Calculated properties

compound  space group  case  theory  remark  result
the gas-phase dissociative electron attachment e⁻ + InCl3(OMe2) → InCl2(OMe2)⁻ + Cl  -  -  r²SCAN-D4//ωB97X-D3(BJ)  not checked against measurements  thermodynamic threshold (T = 0 K) 1.16 eV
phosphorus-doped 4H-SiC (P6_3mc) containing 3.0×10²¹ cm⁻³ of substitutional P_Si (6.25% of that sublattice)  -  periodic neutral impurity centers of 3m symmetry, pseudo-cubic site with a first shell of 4 C, pristine r2SCAN lattice vectors, non-SOC calculation  HSE06 on r²SCAN geometries  not checked against measurements; another form is close in energy, and other methods may prefer it  shift of the valence band maximum on doping, referenced to the host atomic cores -0.078 eV; unfolded spectral weight of the valence band maximum 95 %; projection of the VBM state onto P 1.0 %; ΔEC on doping (host-core aligned) -0.179 eV; unfolded weight at the conduction band edge Ec 99 %; P character of the CBM 8.3 %
nickel monoaluminide (NiAl)  Pm-3m  substrate-free layer, 1.07 nm thick, parallel to the (111) plane, 13 atomic layers, Al-terminated on both sides, ordered H adlayer of 7.1 atoms/nm² on the top surface, T = 300 K, transport along [1-21]  PBEsol on rescaled r²SCAN geometries  not checked against measurements  ballistic conductance per width G/W at -0.2 eV relative to the Fermi level 9.30 G₀/nm; ballistic conductance per width G/W at -0.1 eV relative to the Fermi level 9.97 G₀/nm; ballistic conductance per width G/W at +0.1 eV relative to the Fermi level 9.78 G₀/nm; ballistic conductance per width G/W at +0.2 eV relative to the Fermi level 9.77 G₀/nm
HfZrO4  Pc  vacancy of O next to a vacancy of Zr, polar orthorhombic phase, Hf and Zr in alternate (001) planes, charge -1, spin 1/2, on the O site with 1 Hf and 2 Zr at a mean 2.11 Å, about C1 symmetry, nucleus: O with 2 Hf at 2.10 to 2.11 Å and 1 Zr at 2.11 Å, 2.7 Å from the atom with the most spin  DD-PBE0 on HSE06 geometries  this charge is never the stable one  isotropic ¹⁷O HFCC -5.69 MHz; b(¹⁷O) in A∥ = a + 2b -4.00 MHz; quadrupolar coupling constant χ of oxygen-17 1.26 MHz; atomic spin population (Voronoi partitioning) 0.021 electrons
cation-anion co-doped m-ZrO2 (P21/c), Sc on 3.12% of cation sites, Cl on 1.56% of anion sites  -  σ = 0, single SQS configuration, Zr31ScO63Cl  HSE06  not checked against measurements  mean electronic dielectric constant 4.55
NEt3 adsorbed on β-Si3N4(0001) with 6.0 F and 6.0 NH per nm²  -  coverage 0.67 per nm², intact  HSE06-D3//r²SCAN+rVV10  not checked against measurements  ΔE_ads (negative means binding) -0.62 eV
IGZO (InGaZnO4)  P2/m  vacancy–H defect pair (v_Zn–H_i), cation-ordered structure, total magnetic moment 1 μB for q = +2 and 0 μB for q = +1  DD-r²SCAN  such values missed their lab check  free-to-bound emission linewidth at 0 K (electron capture in charge state +2) 0.52 eV
gas-phase dissociation NiH(dmap)⁻ → Ni(dmap)⁻ + H  -  dmap: 1-dimethylamino-2-propoxo  ωB97M-V//ωB97X-D3(BJ)  not checked against measurements; a ground state's spin is unsure  0 K dissociation energy 3.43 eV
heavily silicon-doped germanium (Fd-3m, 3.12% of sites substituted, 1.4×10²¹ cm⁻³)  -  periodic charge-neutral doping, pristine r2SCAN lattice constants, SOC not included, using the L-valley conduction band edge  TASK on r²SCAN geometries  not checked against measurements  E(lowest split CBM level, doped) − E_CBM(undoped) -0.029 eV; unfolded spectral weight of the lowest component of the split conduction band minimum 74 %; doping-induced energy shift of the second level from the bottom of the split CB edge manifold 0.123 eV; spectral weight (split conduction band edge, 2nd-lowest level) 25 %
first intermediate in the aqueous cleavage of the Ge-Si bond of Ge(SiH3)(OH)2-SiH3 (a cluster model of SiGe) by water  -  3 further explicit waters, in pure water, associative path; at this point: adduct  B3LYP-D4/C-PCM  -  Ge–Si distance to the leaving group 2.398 Å
substrate-free HfO2 film 6 cation layers thick, cut parallel to the (-111) plane of the monoclinic P21/c crystal  -  bare, doped with 1 Si for Hf per 44 Å² cell, dopants in the middle layers  r²SCAN+rVV10  not checked against measurements  mean CN_eff(Si) 5.2; mean silicon bond length ⟨d⟩ 1.809 Å; ⟨q_Bader⟩ of Si 3.21 e; mean per-bond change in bond vector at large distances from the dopants 0.07 Å
Re located at the Σ5 (001) twist grain boundary of bcc Mo  -  areal solute density 1/0.99 nm⁻²  RPBE  only its sign in r2SCAN was checked against measurements  change in ideal work of separation per segregant atom, Rice-Wang thermodynamic model, segregant at its most favourable site on either fracture surface (negative if embrittling) 0.29 eV
gaseous InMe3(CO)  -  name: carbonyltrimethylindium  ωB97M-V without VV10//ωB97X-D3(BJ)  -  net dipole moment 1.14 D
CH3OH* → CH3O* + H* on the Al-terminated Al3Ta(110) surface  -  -  r²SCAN+rVV10//rev-vdW-DF2  not checked against measurements  ΔE_rxn (species adsorbed separately) -0.79 eV
gas-phase dissociative ionization e⁻ + Si(NMe2)(OMe)2 → Si(OMe)2 + NMe2⁺ + 2 e⁻  -  -  B2GP-PLYP-D3(BJ)//ωB97X-D3(BJ)  not checked against measurements; a ground state's spin is unsure; the ion is taken intact, though it has a lower isomer  thermodynamic threshold (T = 0 K) 10.77 eV
KRh2As2  I4/mmm  r2SCAN-relaxed structure  PBEsol + Boltzmann transport with a constant mean free path  the same calculation in r2SCAN missed its lab check; so anisotropic that a polycrystal's value can lie far from the mean  295 K ordinary Hall coeff. (low field, B along a, − for electrons, + for holes) -6.79 ×10⁻¹⁰ m³/C; ordinary weak-field Hall coefficient at 295 K with the field along the c axis (negative for electron-like carriers) -8.14 ×10⁻¹⁰ m³/C; orientationally averaged weak-field ordinary Hall coefficient at 295 K -7.24 ×10⁻¹⁰ m³/C